With PBE, we obtain for the (11-20) surface plane of CSi$_3$ [R3m] (5.1 Å film) (remark: doubtful: it includes the strain energy of another functional's geometry) a surface energy of 0.97 J/m². With PBE+D3(BJ), we obtain for a 2D sheet of 2H-niobium disulphide [P6$_3$/mmc] (3 layers) a work function of 6.10 eV. With PBE, we obtain for the (110) surface plane of FeAl (iron monoaluminide) [Pm-3m] (8.0 Å film) (remark: doubtful: it includes the strain energy of another functional's geometry) a surface energy of 1.93 J/m². Calculations on the (111) surface plane of L12 Fe$_3$Ni [Pm-3m] (4.1 Å film) with PBEsol yield a surface energy of 2.52 J/m².